First-principles data

Calculations on the Ru2RhCo2(11-20) surface in No. 160 (6.5 Å thick film) with r²SCAN yield a net spin moment of 0.96 μB/atom.
With LDA, we obtain for SrPbZrRuO6 in I-4 a net spin moment of 0.20 μB/atom.
With GGA-PBE, we obtain for the CoRhAl2(110) surface in No. 123 (10.4 Å thick film) a net spin moment of 0.07 μB/atom.
With GGA-PBEsol, we obtain for Mn3Ge in Pm-3m a net spin moment of 1.26 μB/atom. In the lab, Mn3Ge (D0_22, I4/mmm) shows a saturation moment per atom of 0.23 μB (298 K, composition Mn3.4Ge).
With GGA-PBEsol, we obtain for the quaternary Heusler VFeCoAl(110) surface (4.0 Å thick film) a net spin moment of 0.00 μB/atom.
With vdW-DF2, we obtain for the CoPdNi(11-20) surface in No. 156 (5.2 Å thick film) a net spin moment of 0.97 μB/atom.
With LDA, we obtain for the dhcp Co(10-10) surface (8.6 Å thick film) a net spin moment of 1.65 μB/atom.
Calculations on a sheet of VBr3 with HSE yield a net spin moment of 0.50 μB/atom.
Calculations on the VNbO4(100) surface in No. 44 (8.0 Å thick film) with GGA-PBE yield a net spin moment of 0.33 μB/atom.
With WC, we obtain for a thin film exposing the (10-10) face of MnBi (t ≈ 11 Å, outermost Bi atoms replaced with As) a net spin moment of 1.78 μB/atom.
Calculations on Ti2FeNi3O8 in C2/m with GGA-PBEsol yield a net spin moment of 0.57 μB/atom.
With revPBE, we obtain for the Na2MnCl4(010) surface in No. 55 (11.7 Å thick film) a net spin moment of 0.71 μB/atom.
Calculations on a thin film exposing the (010) face of HfVO4 (approximately 13 Å in thickness, {110}-oriented in the parent tetragonal frame, sulfur in place of the outermost oxygen) with r²SCAN yield a net spin moment of 0.17 μB/atom.
Calculations on K2ReI6 in No. 225 with r²SCAN yield a net spin moment of 0.33 μB/atom.
Calculations on the B2 FeRh(110) surface in No. 221 (6.4 Å thick film) with optB88-vdW yield a net spin moment of 2.10 μB/atom.
Calculations on HfTaRu2O8 in No. 12 with HSE yield a net spin moment of 0.25 μB/atom.
Calculations on the D019 MoCo3(10-10) surface (4.4 Å thick film) with RPBE yield a net spin moment of 0.60 μB/atom.
Calculations on the Ta2MoCo(110) surface in No. 225 (8.8 Å thick film) with GGA-PBEsol yield a net spin moment of 0.10 μB/atom.
With r²SCAN, we obtain for CoPt2Ni in No. 65 a net spin moment of 0.94 μB/atom.
With revPBE, we obtain for the (110) surface of CoCu2 in I4/mmm (5.2 Å film) a net spin moment of 0.59 μB/atom.
With WC, we obtain for a thin film exposing the (0001) face of Ti3Pb (t ≈ 10 Å, outermost Pb atoms replaced with Sn) a net spin moment of 0.19 μB/atom.
With GGA-PBE, we obtain for Mn9InGa2 in No. 189 (remark: doubtful) a net spin moment of 0.36 μB/atom.
Calculations on VGeO4 in No. 65 with GGA-PBE yield a net spin moment of 0.16 μB/atom.
With GGA-PBE, we obtain for the Cu3Au-type PtNi3(111) surface (10.6 Å thick film) a net spin moment of 0.65 μB/atom.
Calculations on HfVTe4 in No. 10 with LDA yield a net spin moment of 0.20 μB/atom.
Calculations on CrSbS3 in P3m1 with rev-vdW-DF2 yield a net spin moment of 0.60 μB/atom.
Calculations on CrMnAs2 in No. 26 with LDA yield a net spin moment of 0.78 μB/atom.
Calculations on the (001) surface of VCr2O6 in P42/mnm (12.8 Å film) with rSCAN yield a net spin moment of 0.56 μB/atom.
With GGA-PBE, we obtain for MnCoNi6 in P4/mmm a net spin moment of 1.11 μB/atom.
With GGA-PBE, we obtain for a thin film exposing the (10-10) face of ZnO (t ≈ 11 Å, outermost Zn atoms replaced with Ni) a net spin moment of 0.25 μB/atom.
With GGA-PBEsol, we obtain for a (11-20) film of Ce2NAs (about 8 Å thick (on the ordered crystal's own axes), with La for the outermost Ce) a net spin moment of 0.18 μB/atom.
Calculations on the L10-ordered MnGa(110) surface (7.7 Å thick film) with r²SCAN yield a net spin moment of 1.65 μB/atom.